DFT results

When CaSbS$_2$Br in C2/m is calculated with r2SCAN+rVV10, the volume per atom is 26.6 Å³ per atom.
We ran r²SCAN on Zn$_5$Zr$_3$ in Cmcm and found that its volume per atom is 17.4 Å³ per atom.
When Mg2Ag2Al in Immm is calculated with r²SCAN, the volume per atom is 19.1 Å³ per atom.
When Zn$_6$Nb$_7$ in R-3m is calculated with r²SCAN, the volume per atom is 15.9 Å³ per atom.